First-principles data

When the band of the symmetric Si-C stretch of CH3 bonded to Si (one mode per cell) at the reacting site after the step SiMe3(NMe2) → SiMe3* + NMe2* on ($\bar{1}$11)-oriented monoclinic HfO$_2$ with a bare surface (supercell cross-section 1.3 nm²) is calculated with r²SCAN+rVV10 (remark: the product may have lower forms), the d$_{avg}$ of the bonds involved in the stretching mode is 1.866 Å and the longitudinal Cartesian force constant between the bonded atoms is 14.8 eV/Å². We ran PBEsol on the band of the O-H stretch of hydrogen-bonded OH bonded to two Al (the lower in wavenumber of 2 such; one mode per cell) at the reacting site after the step O-H* + Hf(OMe)4 → O-Hf(OMe)3* + MeOH on hydroxylated α-Al2O3(0001), with 15.3 bridging OH per nm² (1.4 nm² cell) (remark: the product may have lower forms) and found that its d$_{avg}$ of the bonds involved in the stretching mode is 1.004 Å. When the band of the Si-O stretch of O bonded to Hf and Si (mixed with the Hf-O stretch of O bonded to Hf and Si; one mode per cell) at the reacting site before the step Hf-O-H* + SiCl4 → Hf-O-SiCl3* + HCl (earlier: HfCl4 binds at O-H and loses Cl as HCl, then H2O replaces the grafted group's Cl with OH, releasing HCl (three times)) on α-cristobalite SiO$_2$(101) with a single-silanol density of 4.9 nm⁻² (supercell cross-section 1.6 nm²) is calculated with rev-vdW-DF2, the d$_{avg}$ of the bonds involved in the stretching mode is 1.621 Å. When the band of the antisymmetric Ge-Si stretch of SiH2 bonded to two Ge (one mode per cell) at the reacting site after the step SiH2(g) → SiH2* (at the two atoms of one dimer (bare Ge and bare Ge)) on adsorbate-free Si(001)-(2x1) (supercell cross-section 2.4 nm²) is calculated with PBEsol (remark: the product may have lower forms), the d$_{avg}$ of the bonds involved in the stretching mode is 2.356 Å. When the band of the antisymmetric C-H stretch of CH3 bonded to Si (6 modes per cell) at the reacting site after the step C-H* + SiMe3(NMe2) → C-SiMe3* + HNMe2 on diamond(111) with each topmost C atom bonded to one H atom (supercell cross-section 0.9 nm²) is calculated with r²SCAN+rVV10 (remark: the product may have lower forms), the d$_{avg}$ of the bonds involved in the stretching mode is 1.094 Å and the longitudinal Cartesian force constant between the bonded atoms is 30.0 eV/Å². We ran PBEsol on the band of the symmetric N-H stretch of weakly hydrogen-bonded NH2 bonded to Si (one mode per cell) at the reacting site after the step N-H* + SiH3(NiPr2) → N-SiH3* + HNiPr2 on β-Si$_3$N$_4$(0001) with 6.0 NH$_2$/nm² and 6.0 NH/nm² (supercell cross-section 1.5 nm²) (remark: the product may have lower forms) and found that its d$_{avg}$ of the bonds involved in the stretching mode is 1.023 Å. We ran rev-vdW-DF2 on the band of the C-H stretch of CH3 bonded to N (the 2nd highest in wavenumber of 3 such; 2 modes per cell) at the reacting site after the step N-H* + Hf(NEtMe)4 → N-Hf(NEtMe)3* + HNEtMe on AlN(10-10), with one NH2 on each top Al and one H on each top N (0.9 nm² cell) (remark: the product may have lower forms) and found that its d$_{avg}$ of the bonds involved in the stretching mode is 1.110 Å. When the band of the symmetric Mo-O stretch of O bonded to Mo (one mode per cell) at the reacting site after the step Si-H* + MoO2Cl2 → Si-MoO2Cl* + HCl on H-saturated Si$_{0.5}$Ge$_{0.5}$(100)-(2×1) with one H per dimerized surface atom (supercell cross-section 1.2 nm²) is calculated with PBEsol (remark: one random arrangement of the alloy; the product may have lower forms), the d$_{avg}$ of the bonds involved in the stretching mode is 1.689 Å.